1. CrMnSe4 [P2/m]: HSE06 hybrid DFT theoretical electronic band gap 0.00 eV
2. Pd5HgAs [P4/mmm], B_i^{×} center, 28-atom cell, from the pure elements: optB88-vdW (remark: doubtful: it includes the strain energy of another functional's geometry) formation enthalpy 1.14 eV
3. Pd3AsSe [C2/m]: r2SCAN meta-GGA B_0 94 GPa
4. Ti3Fe2Zn [P4/mmm]: DFT (PBEsol) average volume per atom 13.2 A^3/atom
5. RhNiCu2 [R-3m], (11-20) surface, 3.9 Å film: DFT (PBEsol) D(E) averaged from about 0.2 eV below to about 0.2 eV above E_F 1.148 states/eV per atom, spin polarisation of the electronic states near the Fermi level -30.61 %, highest spin moment of any atom 0.654 μB
6. TiPdGe [P-62m], Fe_Pd center, 1 in 9: PET-OMat-S (machine-learned potential) energy of substitution 0.35 eV
7. Ga6NSb2PAs2 [Pm]: HSE06 hybrid DFT (remark: doubtful: it includes the strain energy of another functional's geometry) alloy formation enthalpy from the Pm parent compounds Ga6NP3As2 and Ga6NSb3As2 32.15 meV atom⁻¹
8. Nb2TaMo5W [Cm]: r2SCAN meta-GGA E_f -0.10 eV/atom
9. Ba4CaZn [P4/mmm]: rev-vdW-DF2 D(E) averaged from about 0.4 eV below to about 0.4 eV above E_F 1.454 states/eV per atom
10. RhPt2 [I41/amd], (101) surface, 7.6 Å film: r2SCAN meta-GGA WF 5.43 eV
11. K2CdGeO4 [I-4], (100) surface, 8.8 Å film: vdW-DF2 ionization potential 6.02 eV
12. Ga4As3Bi [C2], S_As center (site 1 of 2), 1 in 18: r2SCAN meta-GGA theoretical energy gap between occupied and unoccupied states 0.000 eV
13. Mg3In [P6_3/mmc], Pb_In center, 1 in 12: MACE-MPA-0 (machine-learned potential) energy of substitution 0.13 eV
14. Ba3ScTa2O9 [P-3m1], H substituting for O (next to 2 Ta), 1 in 18: DFT-LDA D(E) averaged from about 0.4 eV below to about 0.4 eV above E_F 0.280 states/eV per atom
15. ZrSi2O6 [C2/c]: rigid-ion Morse (force field) (remark: without LO-TO splitting) top zone-centre optical mode 1032 cm⁻¹
16. TaNbN2 [P3m1]: DFT (PBEsol) elastic stiffness coefficient c33 673.3 GPa, elastic stiffness coefficient c44 220.1 GPa, ν (Hill average) 0.241